Calculations on GaEt3 adsorbed on Ir(111), with a quarter layer of O in fcc hollows (2×2) (coverage 0.98 per nm², reacted: split into GaC2H5 (on Ir and O), C2H5 (on O) and C2H5 (on Ir), 2 Ga-C bonds opened) with r2SCAN+rVV10 (remark: not checked against measurements; other products may be lower) yield a reactive adsorption energy relative to the gas-phase molecule (negative = exothermic) of -3.93 eV.
Calculations on the homogeneous gas reaction MoO2Br2 + SiCl2 → MoO2(SiBrCl2)Br (bond insertion) with ωB97X-D3(BJ) (remark: a species has a lower, rearranged form) yield an interatomic distance of the former Mo–Br bond in the product of 3.77 Å, a residual Mo···Br Mayer bond order in the product after cleavage of that bond of 0.06, a length of the newly formed Mo–Si bond in the product of 2.53 Å, a Mayer bond order of the product's new molybdenum–silicon bond of 0.89, a length of the newly formed Si–Br bond in the product of 2.19 Å and a Mayer bond order of the product's new silicon–bromine bond of 1.20.
With LAK on r2SCAN geometries, we obtain for a Zn atom (bonded to 4 O and 1 H; to 4 O without the defect; 1.71 Å from the defect) at interstitial H (charge -1; as H on metal; nearest metals Zn at 1.7 Å, Zn at 1.7 Å, Zn at 2.5 Å, Zn at 2.7 Å and Zn at 2.8 Å) in amorphous InZnO_x (In/Zn = 1/3) (remark: such values missed their lab check; a learned potential made the glass; usually not the lowest form at this charge) a ⁶⁷Zn NQCC (C_Q) of 17.9 MHz.
Calculations on Ni(cyclo[CCHCHCHCH])(NO)/Ni(111) with r2SCAN+rVV10//rev-vdW-DF2 (remark: the same calculation in rev-vdW-DF2 missed its lab check; a ligand is bound by another atom than usual) yield a formation energy relative to Ni(s), CH4(g), NH3(g), H2O(g) and H2(g) of 7.96 eV.